Calculated properties

Ga$_{5}$AlSb$_{5}$As (Pmm2, no. 25); r²SCAN+rVV10; magnetic moment per atom 0.00 μB/atom
Y$_{3}$ScO$_{6}$ (R$\bar{3}$, no. 148); PBE0; magnetic moment per atom 0.00 μB/atom
Na$_{3}$CoPt$_{2}$Sn$_{3}$ (P$\bar{6}$2m, no. 189); r²SCAN+rVV10; magnetic moment per atom 0.00 μB/atom
ZnBe3Te4 (R3m); r²SCAN+rVV10; magnetic moment per atom 0.00 μB/atom
Ag$_{6}$In$_{6}$SbTe$_{5}$S$_{5}$At (P1, no. 1); HSEsol; magnetic moment per atom 0.00 μB/atom
BaNi$_{5}$Ga$_{3}$ (P4/mbm, no. 127); DFT-r2SCAN; magnetic moment per atom 0.00 μB/atom
V$_{4}$Mn$_{3}$Fe (Im$\bar{3}$m, no. 229); DFT-r2SCAN; magnetic moment per atom 0.17 μB/atom
Ge$_{3}$Se$_{5}$F$_{2}$ (P$\bar{1}$, no. 2); r²SCAN+rVV10; magnetic moment per atom 0.00 μB/atom
HfZrAl19B42 (Pm); DFT-r2SCAN; magnetic moment per atom 0.00 μB/atom
HgSnAs2 (I-42d); r²SCAN+rVV10; magnetic moment per atom 0.00 μB/atom
PrPdGa$_{2}$ (Cmcm, no. 63); DFT-r2SCAN (remark: 4f moments left out); magnetic moment per atom 0.00 μB/atom
Ni$_{5}$BeB$_{2}$ (I4/mcm, no. 140); DFT-r2SCAN; magnetic moment per atom 0.00 μB/atom
Y$_{2}$AlN$_{3}$ (Pnma, no. 62); DFT-r2SCAN; magnetic moment per atom 0.00 μB/atom
TaNb$_{2}$O$_{6}$ (P4$_{2}$/mnm, no. 136); DFT-r2SCAN; magnetic moment per atom 0.00 μB/atom
K2Cu7Sn2O12 (C2/m); r²SCAN+U+rVV10; magnetic moment per atom 0.00 μB/atom
Ge3Si3AsN7 (P31c); DFT-HSE06; magnetic moment per atom 0.00 μB/atom
CaMg$_{2}$Cl$_{6}$ (P$\bar{3}$1m, no. 162); DFT-r2SCAN; magnetic moment per atom 0.00 μB/atom
Ba$_{24}$HgHf$_{5}$O$_{34}$(O$_{2}$) (P1, no. 1); r²SCAN0; magnetic moment per atom 0.00 μB/atom
Y$_{3}$SiTe$_{2}$ (C2/m, no. 12); DFT-r2SCAN; magnetic moment per atom 0.00 μB/atom
Al$_{2}$TiN$_{2}$ (P$\bar{6}$m2, no. 187); DFT-r2SCAN; magnetic moment per atom 0.00 μB/atom
Mg$_{2}$Pt$_{13}$Ag$_{5}$ (R3m, no. 160); DFT-r2SCAN; magnetic moment per atom 0.00 μB/atom
TiO$_{2}$ (Cmcm, no. 63); DFT-r2SCAN; magnetic moment per atom 0.00 μB/atom
FeCo$_{6}$Ni (P$\bar{6}$m2, no. 187); DFT-r2SCAN; magnetic moment per atom 1.76 μB/atom
Ba2PdAs (P21/m); DFT-r2SCAN; magnetic moment per atom 0.09 μB/atom